When a random alloy of Fe0.5In1.5O3 (R-3c) is calculated with r2SCAN+U, the mean nearest-neighbour Fe–O distance is 2.08 Å and the mean nearest-neighbour In–O distance is 2.19 Å.